DFT results

According to transition-state theory on optB88-vdW//r2SCAN+rVV10, the reaction O-H* + MoO2Cl2 → O-MoO2Cl* + HCl at a full inhibitor layer of acetylacetone (enol) (bound by Hacac + OH* → C5H7O2* + H2O; 3.6 per nm²), less one molecule per cell, on amorphous Al₂O₃ surface with an OH density of 7.2 nm⁻² (10 Pa gas pressure, 1.11 nm² cell) (remark: not checked against measurements; from a constrained structure, not a true saddle; one patch of a glass that a learned potential made; the slab has a lower form; the top may be a constrained point on the way into the layer; with estimated vibrations) has a log10 of the net rate per site in s⁻¹, ignoring competing reactions (250 °C) of 0.4, a log10 of the net rate per site in s⁻¹, ignoring competing reactions (400 °C) of 0.3 and a log10 of the net rate per site in s⁻¹, ignoring competing reactions (550 °C) of 0.2.

According to transition-state theory on HSE06-D3(BJ)//r2SCAN+rVV10, the reaction O-H* + Hf(MeCp)2Me2 → O-Hf(MeCp)Me2* + MeCpH (Hf(MeCp)2Me2 = dimethylbis(methylcyclopentadienyl)hafnium) at a full inhibitor layer of acetic acid (bound by AcOH + OH* → C2H3O2* + H2O; 6.7 per nm²), less one molecule per cell, on amorphous HfO₂ surface with an OH density of 6.7 nm⁻² (10 Pa gas pressure, 1.19 nm² cell) (remark: not checked against measurements; a higher saddle may lie on the way; a surface atom is drawn up, over an unknown barrier; from a constrained structure, not a true saddle; one patch of a glass that a learned potential made; the true top may be higher; with estimated vibrations) has a log10 of the net rate per site in s⁻¹, ignoring competing reactions (150 °C) of -23.0, a log10 of the net rate per site in s⁻¹, ignoring competing reactions (250 °C) of -19.1 and a log10 of the net rate per site in s⁻¹, ignoring competing reactions (350 °C) of -16.5.

At the transition-state theory on r2SCAN+rVV10 level, the reaction O-H* + Ru(PhEt)(Et-chd) → O-Ru(Et-chd)(PhEt·H)* (Ru(PhEt)(Et-chd) = (1-ethyl-1,4-cyclohexadiene)(ethylbenzene)ruthenium) on OH- and NH-terminated β-Si₃N₄(0001) (6.0 OH/nm², 6.0 NH/nm²) (10 Pa gas pressure, 1.50 nm² cell) (remark: this method missed its lab check on sticking probabilities; a lower path may exist; the product can fall back, so it assumes a further step that takes 1 s; the slab has a lower form; with estimated vibrations) shows a log10 of the net rate per site in s⁻¹, ignoring competing reactions (150 °C) of -15.4, a log10 of the net rate per site in s⁻¹, ignoring competing reactions (250 °C) of -15.6, a log10 of the net rate per site in s⁻¹, ignoring competing reactions (350 °C) of -15.7 and a log10 of the net rate per site in s⁻¹, ignoring competing reactions (450 °C) of -15.7.

At the transition-state theory on ωB97M-V//r2SCAN+rVV10 level, the reaction C4H10O3P* + H* → C4H10 + HO3P* at a full inhibitor layer of butylphosphonic acid (bound by BuPO3H2 + OH* → PC4H10O3* + H2O; 3.4 per nm²) on amorphous SiO₂ surface with an OH density of 4.1 nm⁻² (1.45 nm² supercell) (remark: r2SCAN+rVV10 missed its lab check on layers' densities and losses; one patch of a glass that a learned potential made; other bonds change too; the loss may only thin the layer; the slab has a lower form; with estimated vibrations) shows a log10 of the net rate per site in s⁻¹, ignoring competing reactions (150 °C) of -28.0, a log10 of the net rate per site in s⁻¹, ignoring competing reactions (250 °C) of -20.2, a log10 of the net rate per site in s⁻¹, ignoring competing reactions (350 °C) of -14.9 and a log10 of the net rate per site in s⁻¹, ignoring competing reactions (450 °C) of -11.1.

According to transition-state theory on rev-vdW-DF2//r2SCAN+rVV10, the reaction HfCl4 → HfCl3* + Cl* at a full inhibitor layer of benzaldehyde (bound by benzaldehyde → C7H5O* + ½ H2; 2.0 per nm²), less one molecule per cell, on clean (110) surface of tungsten (10 Pa gas pressure, 1.48 nm² cell) (remark: not checked against measurements; the product can fall back, so it assumes a further step that takes 1 s; with estimated vibrations) has a log10 of the net rate per site in s⁻¹, ignoring competing reactions (150 °C) of 0.2, a log10 of the net rate per site in s⁻¹, ignoring competing reactions (250 °C) of 0.3 and a log10 of the net rate per site in s⁻¹, ignoring competing reactions (350 °C) of 0.3.

At the transition-state theory on rev-vdW-DF2//r2SCAN+rVV10 level, the reaction Ti(NMe2)4 → C8H23N4Ti* + H* (by C-H scission; Ti(NMe2)4 = tetrakis(dimethylamido)titanium) at a full inhibitor layer of bis(dimethylamino)dimethylsilane (bound by SiMe2(NMe2)2 → SiC6H17N2* + ½ H2; 1.9 per nm²) on clean (0001) surface of ruthenium (10 Pa gas pressure, 1.57 nm² cell) (remark: not checked against measurements; assumes that the H is carried off; the inhibitors move aside, over an unknown barrier; with estimated vibrations) shows a log10 of the net rate per site in s⁻¹, ignoring competing reactions (150 °C) of -15.5, a log10 of the net rate per site in s⁻¹, ignoring competing reactions (250 °C) of -13.9 and a log10 of the net rate per site in s⁻¹, ignoring competing reactions (350 °C) of -12.7.